Computed values

compound & case & method & remark & Ti 2p3/2 binding energy shift relative to the substrate peak [eV] & initial-state term of ΔE_B(Ti 2p3/2) relative to the substrate line [eV] & Ti 2p3/2 final-state shift vs. the substrate line [eV] \\
\hline
bare TiN(100) & surface Ti atom (bonded to 5 N, and to Cl of the adsorbate; 0.1 Å below the adsorbate-free surface's top heavy atom; one of 3 alike) beside intact adsorbed Si(nPr)Cl3, coverage 0.86 per nm² & r2SCAN ΔSCF on r2SCAN+rVV10 geometries & its lab check passed, but had no case like this; at best metastable, as a reacted form is lower; a bond of the surface opens & 0.09 & 0.20 & -0.11 \\